Simulation summary

formula & system & method & remark & ¹⁷O NMR quadrupolar coupling parameter C_Q [MHz] \\
\hline
InGaZnO$_{4}$ in the amorphous phase & O atom (bonded to 2 Ga; to 1 In and 2 Ga without the defect; 3.15 Å from the defect) at an O vacancy (charge +2; the missing O was bonded to 2 Ga and 1 Zn; nearest metals Zn at 1.9 Å, Ga at 2.1 Å, Ga at 2.7 Å, In at 3.6 Å and Ga at 3.8 Å) & LAK on r2SCAN geometries & such values missed their lab check; a learned potential made the glass; includes a lasting rearrangement of the glass & 5.15 \\